Simulation summary

Zr6Sn2O (P4/mnc) by DFT-r2SCAN => volume 20 A^3/atom
BiZn32Ta15O72 (P3) by DFT-r2SCAN => volume 11 A^3/atom
PtAlSi (F-43m) by DFT-r2SCAN => volume 16 A^3/atom
K2GeSe3 (P-1) by DFT-HSE06 => theoretical energy gap 2.7 eV
CaIrBe (P4/nmm) by r²SCAN+rVV10 => density ρ 6.49 g/cc, cohesive energy per atom 5.03 eV/atom, electronic density of states at the Fermi level N(E_F) 0.412 per eV per atom
Sc5MgGa3 (P63/mcm), (0001) surface by DFT-r2SCAN => specific surface energy 1.4 J m-2
ikunolite (Bi4S3) (R-3m) by r²SCAN+rVV10 => modulus of rigidity (G) 16 GPa, E-modulus 42 GPa
HfMoSb4 (Cm) by DFT-r2SCAN => magnetization M 0.0 μ_B/atom
MnTi4S8 (P-3m1) by r²SCAN+rVV10 => density ρ 3.51 g/cc, energy above the convex hull of competing phases 73 meV atom⁻¹, cohesive energy per atom 5.13 eV/atom, electronic density of states at the Fermi level N(E_F) 0.26 per eV per atom
LaPS (Pnma) by DFT-HSE06 => theoretical energy gap 0.8 eV
AgCdGaSe3(010) slab (Cm) by DFT-r2SCAN => VBM depth below vacuum 5.7 eV
SrLa3MgAlO8 (Amm2) by NEVPT2 => d–d excitation energy to the ³T_2(F) state of nickel(II) 1.314 eV, E(³T_1(F)) of Ni²⁺ 2.24 eV, Ni²⁺ ³T_1(P) band position 3.79 eV
Sr5Ge2N6 (C2/c) by r²SCAN+rVV10 => E_form -0.9 eV/atom
Ag5Sn2 (C2/c) by DFT-r2SCAN => volume 19 A^3/atom
SrV2O5 (Pmmn) by DFT-HSE06 => theoretical lowest direct bandgap 3.37 eV, density ρ 4.15 g/cc, energy above the convex hull of competing phases -14 meV atom⁻¹
CuHf6N4 (P-3m1) by DFT-r2SCAN => magnetization M 0.0 μ_B/atom
Nb2Ru5Si3 (R-3m) by DFT-r2SCAN => density ρ 9.31 g/cc, cohesive energy per atom 6.36 eV/atom, electronic density of states at the Fermi level N(E_F) 0.58 per eV per atom
ordered Sn0.125Si0.875 (P-43m) by r²SCAN+rVV10 => modulus of rigidity (G) 59 GPa, E-modulus 145 GPa
Ge3Si (P-4m2) by r²SCAN+rVV10 => density ρ 4.67 g/cc, energy above the convex hull of competing phases 8 meV atom⁻¹, cohesive energy per atom 4.24 eV/atom
CsInTe (Pnma) by r²SCAN+rVV10 => bulk modulus B_0 16 GPa
BaIn (R-3m) by r²SCAN+rVV10 => interlayer sliding barrier 2.27 meV Å⁻², interlayer slip barrier (harder-to-shear interface if there are two) 2.27 meV Å⁻²
Sn2Te3O8 (Cmcm) by DFT-HSE06 => theoretical lowest direct bandgap 3.40 eV
ordered LaSe1.75S0.25 (P1) by G0W0 with spin-orbit coupling => theoretical energy gap 0.8 eV
Ba2CrMoO6 (I4/mmm) by r²SCAN+U => modulus of rigidity (G) 102 GPa, E-modulus 255 GPa